First-principles data

According to HSE06-D3(BJ)//r2SCAN+rVV10, HfCl4 adsorbed on a full inhibitor layer of HCOOH (bound by HCOOH + OH* → CHO2* + H2O; 4.1 per nm²) on a-SiO2 with a surface OH coverage of 4.1 per nm² (1.45 nm² of surface per supercell) (remark: not checked against measurements; one patch of a glass that a learned potential made; the slab has a lower form) has an adsorption energy for molecular (undissociated) adsorption, negative if favourable of -1.29 eV.